r2SCAN+rVV10 gives (1-ethyl-1,4-cyclohexadiene)(ethylbenzene)ruthenium adsorbed on a full inhibitor layer of acetic acid (bound by AcOH + NH2* → C2H3O2* + NH3; 4.3 per nm²), less one molecule per cell, on amorphous Si3N4 with surface densities of 4.3 NH2 and 4.3 NH per nm² (1.16 nm² cell) (remark: crowded by its periodic images; one patch of a glass that a learned potential made; the slab has a lower form) a nearest-neighbor distance from the molecule's H to inhibitor O of 2.22 Å, a vertical distance of the precursor's Ru above the undisturbed layer's highest heavy atom of 1.3 Å and a net charge of the adsorbed molecule by Bader charge analysis of 0.02 e.